DFT results

UFe2Ge2 (space group I4/mmm) | rVV10 | density of states within about 0.2 eV of the Fermi level 0.961 states/eV per atom | spin polarisation near the Fermi level 36.56 % | largest spin moment on one atom 1.911 μB
Ta4RhIn (space group I422) | PBEsol | density of states within about 0.2 eV of the Fermi level 0.941 states/eV per atom
Ti4WCu3 (space group P4/mmm) | LDA | density of states within about 0.2 eV of the Fermi level 1.195 states/eV per atom | spin polarisation near the Fermi level -0.02 % | largest spin moment on one atom 0.525 μB
D0a MoNi3, (001) biaxial strain, ε = +1.6% | r2SCAN | density of states within about 0.2 eV of the Fermi level 0.788 states/eV per atom | energy relative to the unstrained cell 7.699 meV/atom | mean in-plane stress, positive in tension 6.560 GPa
Y3PdMg2 (space group P4/mmm) | PBEsol | density of states within about 0.2 eV of the Fermi level 0.833 states/eV per atom
CaLaPd2As2 (space group P-3m1) | MS-PBEl | density of states within about 0.2 eV of the Fermi level 0.240 states/eV per atom
Cr8Ir (space group I4/mmm), +3% uniaxial strain along [001] | PBEsol | density of states within about 0.2 eV of the Fermi level 1.076 states/eV per atom | energy relative to the unstrained cell 12.25 meV/atom | uniaxial stress, positive in tension 10.78 GPa
BaSrNi6 (space group R-3m), at 4 GPa | MS1 | density of states within about 0.2 eV of the Fermi level 0.784 states/eV per atom